- ZnZrTe3 (P21/m): r²SCAN+rVV10 (remark: without spin-orbit coupling) computed bandgap energy 0.07 eV
- Ti$_2$ON$_2$ (C2/m, monoclinic), (201) face: r2SCAN specific surface energy 1.01 J m-2
- KSrFe3O6 (C2221): r2SCAN largest local moment 3.47 Bohr magnetons, volume magnetization μ$_{0M}$ 0.00 T, lowest energy among non-FM spin configurations, referenced to FM -393.9 meV per magnetic atom
- Sc$_3$VCr$_2$CH (Fd$\bar{3}$m, cubic): r2SCAN shear elastic modulus 45 GPa, elastic modulus 118 GPa
- LiCo$_3$C (Pm$\bar{3}$m, cubic): r2SCAN largest local moment 1.55 Bohr magnetons, volume magnetization μ$_{0M}$ 1.00 T, absolute DOS spin polarization at E$_F$ 32 %, lowest energy among non-FM spin configurations, referenced to FM 7.3 meV per magnetic atom
- TaRu$_{16}$Si$_{15}$ (P4/mmm, tetragonal): r2SCAN mass per unit volume 9.14 g/cm^3, decomposition energy (negative if stable) 31 meV/atom, E$_{coh}$ per atom 6.21 eV/atom, DOS at E$_F$ 0.17 per eV per atom
- V$_2$SiO$_4$ (Pmma, orthorhombic): r²SCAN+U volume per atom 10.1 A^3/atom
- WNi$_3$P$_5$ (P4/mmm, tetragonal): r²SCAN+rVV10 formation energy per atom -0.15 eV/atom
- WC-type VN (P$\bar{6}$m2, hexagonal): the RPA on two polymorphs (on r²SCAN's orbitals) energy above the other polymorph in the random phase approximation -183 meV/atom
- HfIrZnAl (F$\bar{4}$3m, cubic): r2SCAN mass per unit volume 12.30 g/cm^3, E$_{coh}$ per atom 5.37 eV/atom
- LaThCo$_4$B$_4$ (Cmmm, orthorhombic): r²SCAN+DMFT at 600 K with a fixed double counting, paramagnetic DMFT bandgap E$_g$ in the PM phase 0.0 eV, mass enhancement m*/m from DFT+DMFT 1.11, Sommerfeld parameter γ per f.u. in dynamical mean-field theory (DMFT) 8.1 mJ/(mol K²), largest equal-time local moment along one axis in DMFT 1.39 Bohr magnetons, largest long-lived local moment along one axis in paramagnetic DMFT 0.04 Bohr magnetons
- Ti$_3$N (R$\bar{3}$, rhombohedral): r2SCAN mass per unit volume 4.75 g/cm^3, E$_{coh}$ per atom 5.76 eV/atom, DOS at E$_F$ 0.785 per eV per atom
- MoPt$_3$P$_5$ (P3m1, trigonal): r²SCAN+rVV10 formation energy per atom -0.39 eV/atom
- Li$_2$FeF$_4$ (Cmmm, orthorhombic): r²SCAN+U (remark: the magnetic order is undecided) largest local moment 3.60 Bohr magnetons, volume magnetization μ$_{0M}$ 0.00 T, lowest energy among non-FM spin configurations, referenced to FM 0.0 meV per magnetic atom
- Hf$_2$Se$_5$ (P2$_1$/m, monoclinic): r2SCAN magnetic moment 0.00 Bohr magnetons per atom
- Au$_4$MoTe$_4$ (P2$_1$, monoclinic): r²SCAN+rVV10 formation energy per atom -0.06 eV/atom